We ran HSE06 on r2SCAN+rVV10 geometries on a Pca2_1 Hf₀.₅Zr₀.₅O₂ (010) slab in vacuum (2 cation layers) (polar c axis, layer-by-layer Hf/Zr ordering, no adsorbates) (remark: this method missed its lab check; it may have no barrier to the lower form; only metastable; the k-mesh can miss a band edge) and found that its ionisation energy (from the bulk band edge, mean of both faces) is 8.02 eV.